HISS + one-dimensional multiphonon theory with HSE06 coupling predicts that a nickel dopant on a germanium site in rutile GeO2 (total magnetic moment 0 μB for q = 0 and 1 μB for q = -1) (remark: other routes probably dominate; such values missed their lab check badly, and real capture can be far faster) has a hole-capture cross section of the -1 charge state at 300 K, direct multiphonon process of 8e-21 cm².
HISS + one-dimensional multiphonon theory with HSE06 coupling predicts that a scandium dopant on a zirconium site in monoclinic ZrO2 (net spin moment: 2 μB for charge +1, 1 μB for charge 0, metastable defect configuration for charge 0) (remark: the same atoms are lower as another defect; the host also self-traps holes; from an extrapolated curve; such values missed their lab check badly, and real capture can be far faster) has a hole-capture cross section of the 0 charge state at 300 K, direct multiphonon process of 3.2e-15 cm².
DD-r2SCAN + one-dimensional multiphonon theory with HSE06 coupling predicts that a substitutional nitrogen impurity next to carbon in an interstitial position in Si (total magnetic moment 1 μB for q = 0 and 0 μB for q = -1) (remark: such values missed their lab check badly, and real capture can be far faster) has a σn (direct multiphonon, 300 K, q = 0) of 3.6e-14 cm².
r2SCAN + one-dimensional multiphonon theory with HSE06 coupling predicts that a nitrogen dopant on an oxygen site next to a nitrogen dopant on an oxygen site in monoclinic HfO2 (at O sites with 3 Hf neighbors (average 2.08 Å) and 3 Hf neighbors (average 2.08 Å), spin moment 1 μB in the +3 charge state and 2 μB in the +2 charge state, with the +2 charge state in a metastable structure) (remark: it has rearranged away from the named sites; the host also self-traps holes; from an extrapolated curve; the repulsion is overstated; depends on where the coupling is taken; such values missed their lab check badly, and real capture can be far faster) has a hole-capture cross section of the +2 charge state at 300 K, direct multiphonon process of 4.7e-20 cm².